Calculated properties

oxygen vacancy near the interface of (0001)-oriented Al0.25Ga0.75N with Al2O3, 1.1 Å into the amorphous Al2O3 from interface 1, the Ga face, (0001), of Al0.25Ga0.75N against Al2O3, total charge 0, reaction: the O vacancy + H2 → 2 H on its cations by DFT (r2SCAN) (remark: one path at one site in one model; the start was held apart, and is no minimum; not checked against measurements) -> energy of the initial state relative to the neutral site alone and H2 in the gas 1.07 eV
the reaction CH3CH(CH3)NCHCH* → CH3C(CH3)NCHCH* + H* on Al-terminated NiAl(100) by r²SCAN+rVV10//rev-vdW-DF2 (remark: not checked against measurements) -> reaction energy (each species adsorbed separately) 0.31 eV
indium gallium zinc oxide (InGaZnO4) (space group P2/m, no. 10), Zn_Ga-W_In, Ga and Zn ordered in rows, charge 0, spin 1, on the In site with 6 O at a mean 2.19 Å, about Cs symmetry, nucleus: Zn with 4 O at 1.93 to 2.05 Å, 3.56 Å from the atom with the most spin, mean of 2 alike by PBEsol on HSE06 geometries (remark: sensitive to the k-mesh; the isotropic part lacks core polarization) -> isotropic ⁶⁷Zn hyperfine coupling a 2.88 MHz, axial ⁶⁷Zn hyperfine coupling b (A∥ = a + 2b) 0.18 MHz
LaAlO3 glass, reaction La-O + HCl → La-Cl + H-O of one molecule with one La-O bond, at a representative 2.7 Å La–O bond, with the attacked La coordinated by 7 O, and the leaving O by 2 Al and 2 La at 77°, 92° and 134° to that bond by r²SCAN+rVV10 (remark: a learned potential made the glass) -> calculated gap of the cell at Γ (before the molecule comes) 4.15 eV
C (space group Fd-3m), Al on C's site next to O on C's site, charge 0, Cs symmetry by HSE06 at r²SCAN's lattice -> mean distance from O to 2 C neighbours (for the defect's O) 1.448 Å
nitrided SiO2/Si(001), N dangling bond (backed by two Si) with added F (charge 0; 2.1 Å into the amorphous SiO2 from the interface; nearest its centre are F at 0.7 Å, N at 0.7 Å and Si at 2.1 Å) in a stack by PBEsol on HSE06 geometries (remark: atoms' shifts narrowly missed their lab check; one small model of the interface) -> initial-state Si 2p binding-energy shift caused by the defect (one atom 3.4 Å from the defect's centre) -0.11 eV, initial-state Si 2p binding-energy shift caused by the defect (one atom 3.5 Å from the defect's centre) 0.05 eV, initial-state Si 2p binding-energy shift caused by the defect (one atom 3.6 Å from the defect's centre) -0.10 eV, initial-state Si 2p binding-energy shift caused by the defect (one atom 4.0 Å from the defect's centre) -0.05 eV
C vacancy near the interface of a SiO2 layer on 4H-SiC(1-100), in 4H-SiC, 2.0 Å from interface 1, site coordinated by 4 Si by HISS (remark: one site in one model; the same calculation in HSE06 missed its lab check) -> transition level above valence band of 4H-SiC (0/-2) 3.27 eV
3C-carborundum (space group F-43m, no. 216), Cu_Si defect, 3C polytype, charge -2, spin 1/2, about C1 symmetry, nucleus: C with 4 Si at 1.87 to 1.91 Å, 4.76 Å from the atom with the most spin, the higher in isotropic coupling's size of 2 such by PBEsol on HSE06 geometries -> isotropic ¹³C hyperfine coupling a 8.66 MHz, axial ¹³C hyperfine coupling b (A∥ = a + 2b) 2.14 MHz, net spin on the atom (in its Voronoi cell) 0.020 electrons
fluorinated α-phase Al2O3(0001) with 10.2 F per square nanometre, top Al atom (originally bonded to 3 F and 3 O) carrying 1 hfac (the surface has 1 F fewer), rebuilt surface, 1.37 nm² simulation cell by r²SCAN+rVV10 (remark: the surface has many rebuilt forms, and lower ones may exist) -> outward displacement of the Al atom 0.04 Å
hafnon (hafnium orthosilicate), Co_i defect, in the most stable geometry along its diffusion pathway by DFT (r2SCAN) (remark: a rival form or path lies close; not checked against measurements) -> relaxation volume (charge 0) 7.0 Å³
wurtzite gallium(III) nitride (space group P63mc, no. 186), Be_i-Mg_Ga, q = +1 by DFT (r2SCAN) -> Bader charge of N (mean over 2 atoms 1.5 Å from the defect's centre) -1.93 e, Bader charge of N (one atom 2.6 Å from the defect's centre) -1.74 e, Bader charge of N (one atom 2.7 Å from the defect's centre) -1.84 e, Bader charge of Ga (mean over 4 atoms 2.8 Å from the defect's centre) 1.58 e, Bader charge of N (one atom 2.8 Å from the defect's centre) -1.74 e, Bader charge of N (one atom 3.0 Å from the defect's centre) -1.61 e
amorphous 5:1:3 indium-gallium-zinc oxide, In atom (bonded to 6 O; 3.63 Å from the defect) at an O vacancy with one H 3.0 Å away (charge -1; as H on metal; the missing O was bonded to 1 Ga and 2 Zn; the metals nearest to the vacant site are Ga at 1.6 Å, Zn at 1.7 Å, Zn at 2.0 Å, Zn at 3.0 Å and Zn at 3.2 Å) by DFT (r2SCAN) (remark: not checked against measurements; a learned potential made the glass; it may ionize in a larger cell; metals trap two of the electrons, and in HSE06 such forms are almost never as stable as charge +1; without the cell's charged background, about 0.2 eV higher per unit of positive charge; with the core hole its sign may differ) -> initial-state In 1s binding-energy shift (relative to its element's mean in the defect-free film) -0.18 eV, initial-state In 1s binding-energy shift (relative to the same atom without the defect) -0.10 eV
Cr/Ta(100) (single adatom) by DFT-PBEsol (remark: the same calculation in r2SCAN+rVV10 missed its lab check on barriers; functionals disagree on its spin) -> hopping diffusion barrier in the easiest direction 1.009 eV
OsAl (space group Pm-3m, no. 221), Pt diffusion by exchange with a vacancy, substitutional on the Al site, paired with V_Al by PBEsol on r²SCAN geometries (remark: the same calculation in r2SCAN missed its lab check; a lower, disordered structure isn't counted; an upper bound) -> activation energy of diffusion at a fixed vacancy concentration 3.63 eV
O/Rh(100) (single adatom) by r²SCAN+rVV10 (remark: the program warned about an electronic state) -> distance to the nearest Rh atom (at its lowest site) 2.12 Å, height above the clean surface's outermost atom (at its lowest site) 1.02 Å, Bader charge (at its lowest site) -0.86 e, magnitude of its Hirshfeld spin moment (at its lowest site) 0.00 μB
glassy ZrF4, reaction Zr* + 4 F* + 4 H2(g) → Zr vacancy + ZrH4(g) + 4 HF(g) at a top Zr atom (originally bonded to 6 F), 1.39 nm² surface cell by RPBE//r²SCAN+rVV10 (remark: r2SCAN+rVV10 missed its lab check on which materials etch; one site of one small amorphous model) -> overall reaction energy per atom removed 10.46 eV
clean Cu2O(111), surface Cu atom (bonded to O, and to Br of the adsorbate; 0.6 Å below the adsorbate-free surface's top heavy atom) beside reacted HBr (split into Br (on Cu) and H (on O)), adsorbate coverage of 0.81 per nm² by HSE06 ΔSCF on r²SCAN+rVV10 geometries (remark: its lab check passed, but had no case like this; another termination may be more stable; the surface is metastable, as it has a lower form; includes a rearrangement of the slab; other products may be lower; less sure for a transition metal in a compound) -> core-level Cu 2p3/2 binding-energy shift (relative to the substrate's own line) 0.20 eV
zb-AlN:Ca,Sn with Ca on 25% and Sn on 25% of cation sites, zero pressure, one Al24Ca12Sn12N48 SQS by r²SCAN+rVV10 -> volume per cation site 26.24 Å³
α-cristobalite SiO2(101) with 4.9 single silanols per nm², Sb atom (in C2H5OSb; bonded to O, and to O of the surface) of the adsorbed product of the step O-Sb(OEt)2* + H → O-Sb(OEt)* + EtOH (earlier: Sb(OEt)3 binds at O-H and loses OEt as EtOH), coverage 0.61 per nm² by r²SCAN+rVV10 (remark: the product may have lower forms) -> bond length Sb-O 1.96 Å, bond length Sb-O (to the surface) 1.98 Å, height above the adsorbate-free surface's top heavy atom 1.5 Å
H at the Σ3 (111)[1-10] STGB of W (bcc), solute in interstitial positions, 1.44 per nm² of boundary area by DFT (r2SCAN) -> shortest H-W distance 2.00 Å, Bader charge of the H solute -0.44 e, expansion normal to the boundary, relative to the clean one 0.02 Å
N_O in amorphous In-Ga-Zn-O (In:Ga:Zn = 1:1:4), Fermi level at the conduction-band minimum, relative to ½N2 and ½O2 by DFT (r2SCAN) (remark: a learned potential made the glass; not checked against measurements, and a related check on crystals missed) -> standard deviation over sites of the formation energy (charge +1) 0.31 eV
an N dangling bond (backed by two Si and one Ga) with added F near the interface of Si3N4 on the polar faces of Al0.25Ga0.75N, 1.4 Å into the amorphous Si3N4 from interface 1, the metal face, (0001), of Al0.25Ga0.75N against Si3N4 by DFT (r2SCAN) (remark: one site in one model; shallow levels aren't counted; a lower structure may be missing; the passivant doesn't stay bonded at the defect; the defect moves or rebonds away from this site; a nearby site is lower; a lower state of another sort isn't counted; the carrier is trapped on other atoms nearby) -> stable charge with the Fermi level at the VBM of Al0.25Ga0.75N 1 e, stable charge with the Fermi level at the CBM of Al0.25Ga0.75N -2 e
RuSi (space group Pm-3m), Be migration by the vacancy mechanism, on Ru's site, paired with a vacancy of Ru, rich limits set by the pure elements or spontaneous vacancies, ignoring other compounds by DFT (r2SCAN) (remark: this method missed its lab check; an upper bound; diffusion in real samples may be far faster) -> activation energy of diffusion with equilibrium vacancies (Ru-rich) 4.22 eV, activation energy of diffusion with equilibrium vacancies (Si-rich) 3.95 eV
normal Ge-O bond close to the Ge(001)/GeO2 interface, 1.4 Å into the amorphous GeO2 from interface 1, total charge 0, reaction: among the atoms of Ge-O + H2O, a step that breaks Ge-O and O-H and forms Ge-O and O-H by hybrid DFT (HSE06) (remark: one path at one site in one model; a more direct path may be much lower; more than one step, with one saddle converged; not checked against measurements) -> energy of the transition state relative to the neutral site alone and H2O in the gas 0.69 eV
otherwise hydrogen-terminated Si(110) surface, band of the wag of H bonded to B and Ge (mixed with the rock of BH2 bonded to two Ge; twist of BH2 bonded to two Ge; one mode per cell) at the reacting site after the step B2H6(g) → BH3* + BH3(g) (at two bonded surface atoms (bare Ge and bare Ge)), cell area 1.3 nm² by r²SCAN+rVV10 (remark: not checked against measurements; the product may have lower forms) -> infrared intensity (per cell, field normal to the surface) 0.0 km/mol
P-4m2 GaAlAs2 doped with 1.4×10²¹ cm⁻³ Zn (12.5% of the Ga sites), chemically ordered alloy, periodic neutral impurities, r2SCAN lattice of the undoped host, spin-orbit coupling neglected by HSE06 on r²SCAN geometries (remark: this method missed its lab check) -> optical effective mass along c (undoped host with as many holes in rigid bands) 0.493 m_e, optical effective mass perpendicular to c (undoped host with as many holes in rigid bands) 0.495 m_e
the reaction Co(tmeda)Cl2* → Co(CH3N(CH2)CH2CH2N(CH3)CH3)Cl2* + H* on Si-terminated CoSi2(111) precovered with 6.1 Co per nm², 1.49 nm² cell, tmeda: tetramethylethylenediamine by harmonic transition-state theory on optB88-vdW//rev-vdW-DF2 (remark: the same calculation in rev-vdW-DF2 missed its lab check on clean surfaces' barriers; an adsorbed state may be short-lived; the barrier may be too high, as the path starts above the reactants' lowest state; may be too fast, as any rise to the separated fragments isn't counted) -> log10 of the forward rate constant in s⁻¹ (200 °C) 1.6, log10 of the forward rate constant in s⁻¹ (300 °C) 3.3, log10 of the forward rate constant in s⁻¹ (400 °C) 4.5
tungsten silicide (WSi2) (space group I4/mmm, no. 139), C interstitial migration by PBEsol on rescaled r²SCAN geometries (remark: not checked against measurements) -> migration barrier for diffusion within the (001) plane (without zero-point energy) 0.95 eV, migration barrier for diffusion within the (001) plane (with zero-point energy from r2SCAN) 0.92 eV
single P atom adsorbed on monolayer 1T-ZrS2 by rev-vdW-DF2 (remark: the same calculation in r2SCAN+rVV10 missed its lab check on barriers) -> hopping diffusion barrier in the easiest direction 0.330 eV
antipolar orthorhombic Pbca Hf0.5Zr0.5O2 with a gallium cation fraction of 12.5% and a compensating oxygen-vacancy concentration of 3.12% of O sites, polar-phase (111) in-plane lattice, ε∥ = +2%, this phase in its lowest-energy epitaxial orientation, single quasirandom Hf14Zr14Ga4O62 supercell by r²SCAN+rVV10 -> effective coordination number of Ga 5.3, mean bond length of Ga 2.015 Å, effective coordination number of Hf 6.4, mean bond length of Hf 2.129 Å, effective coordination number of Zr 6.6, mean bond length of Zr 2.154 Å
calcium difluoride (CaF2) (space group Fm-3m, no. 225), O_F defect, overall spin moment 1 μB when the defect charge is 0, 0 μB when it is -1 by DD-r²SCAN (remark: such values missed their lab check) -> vertical emission energy if radiative (electron capture at charge 0) 3.81 eV, vertical photoionization energy (hole release from charge 0) 8.95 eV
an O vacancy with added Cl near the interface of amorphous HfO2 on amorphous Al2O3, 0.1 Å into the amorphous Al2O3 from interface 1 by TASK (remark: one site in one model; shallow levels aren't counted; the passivant doesn't stay bonded at the defect; includes a wider rearrangement of the stack; its depth differs with its charge) -> stable charge with the Fermi level at the VBM of amorphous HfO2 3 e, stable charge with the Fermi level at the CBM of amorphous HfO2 1 e